Crystal, Space group, System, Functional, Work function [eV]
CoPd5I2 (cobalt palladium iodide), I4/mmm, "nanosheet, 2 layers", rVV10, 4.73
TiSi (titanium silicide), -, "(010) surface slab, about 12 Å thick", DFT (PBEsol), 3.67